{"compound": "Au1 La1 Si1", "space_group": "P6_3/mmc, hexagonal", "system": "point defect La(i)⁰, supercell size: 24 atoms, reference: pure elements", "method": "GGA-PBEsol", "formation energy [eV]": 1.89}
{"compound": "Co1 H3 Lu1", "space_group": "Cmcm, orthorhombic", "system": "point defect V(Co)⁰, supercell size: 30 atoms, reference: pure elements", "method": "r2SCAN+rVV10", "formation energy [eV]": 0.79}
{"compound": "C2 P1 Sb1 Sc4", "space_group": "P-6m2, hexagonal", "system": "point defect Sb(i)⁰, supercell size: 32 atoms, reference: pure elements", "method": "PET-OMat-S (machine-learned potential)", "formation energy [eV]": 1.69}
{"compound": "Bi2 Fe1 Zr6", "space_group": "P31m, trigonal", "system": "point defect V(Zr)⁰ (14-fold site), supercell size: 27 atoms, reference: pure elements", "method": "BEEF-vdW", "remark": "doubtful: it includes the strain energy of another functional's geometry", "formation energy [eV]": 2.69}
{"compound": "La3 S8 Y5", "space_group": "R-3m, rhombohedral", "system": "point defect V(Y)⁰ (site 2 of 3), supercell size: 32 atoms, reference: pure elements", "method": "BEEF-vdW", "remark": "doubtful: it includes the strain energy of another functional's geometry", "formation energy [eV]": 0.97}
{"compound": "YSeF (yttrium selenide fluoride)", "space_group": "P4/nmm, tetragonal", "system": "point defect V(Y)⁰, supercell size: 24 atoms, reference: pure elements", "method": "GGA-PBEsol", "remark": "doubtful", "formation energy [eV]": 7.52}
{"compound": "Pb3 S1 Se3 Sn1", "space_group": "R3m, rhombohedral", "system": "point defect V(Pb)⁰ (site 2 of 3), supercell size: 32 atoms, reference: pure elements", "method": "GGA-PBEsol", "formation energy [eV]": 1.71}
{"compound": "Ca3AuIn3Ge2", "space_group": "P31m", "system": "neutral Ge vacancy, 27-atom cell, from the pure elements", "method": "MS1", "remark": "doubtful: it includes the strain energy of another functional's geometry", "formation energy [eV]": 1.22}
{"compound": "RhCoCu2Al6", "space_group": "P3m1", "system": "neutral Rh-on-Al antisite (next to 6 Al, 3 Co, 1 Cu and 1 Rh), 30-atom cell, from the pure elements", "method": "GGA-PBEsol", "formation energy [eV]": 0.93}
{"compound": "Pb4S3Te", "space_group": "Cm", "system": "neutral S vacancy (6-fold site), 32-atom cell, from the pure elements", "method": "PET-MAD-S 1.6 (machine-learned potential)", "remark": "doubtful: it includes the strain energy of another functional's geometry", "formation energy [eV]": 2.73}
{"compound": "CsRbLi2Se2", "space_group": "P4mm", "system": "neutral Se vacancy (site 2 of 2), 48-atom cell, from the pure elements", "method": "PET-OMat-S (machine-learned potential)", "formation energy [eV]": 3.98}
{"compound": "Al1 In1 Se3", "space_group": "Cmc2_1, orthorhombic", "system": "point defect In(Al)⁰, supercell size: 30 atoms, reference: pure elements", "method": "N12", "remark": "doubtful: it includes the strain energy of another functional's geometry", "formation energy [eV]": 0.71}
{"compound": "In1 Nb12 Pd3", "space_group": "Pmmm, orthorhombic", "system": "point defect V(Pd)⁰ (site 2 of 2), supercell size: 32 atoms, reference: pure elements", "method": "HSE06 hybrid DFT", "remark": "doubtful: it includes the strain energy of another functional's geometry", "formation energy [eV]": 4.23}
{"compound": "F1 Fe1 O3 Te1", "space_group": "P2_1/c, monoclinic", "system": "point defect Cu(i)⁰, supercell size: 48 atoms, reference: pure elements", "method": "GGA-PBEsol", "remark": "not the ground state", "formation energy [eV]": 0.86}
{"compound": "Au1 Cu1 Pt1 Ti1", "space_group": "I-4m2, tetragonal", "system": "point defect Cu(Ti)⁰, supercell size: 32 atoms, reference: pure elements", "method": "HSE06 hybrid DFT", "remark": "doubtful: it includes the strain energy of another functional's geometry", "formation energy [eV]": 1.12}
{"compound": "Cd1 Pb2 Se2 Te1", "space_group": "P-3m1, trigonal", "system": "point defect V(Cd)⁰, supercell size: 24 atoms, reference: pure elements", "method": "DFT-LDA", "remark": "doubtful: it includes the strain energy of another functional's geometry", "formation energy [eV]": 1.92}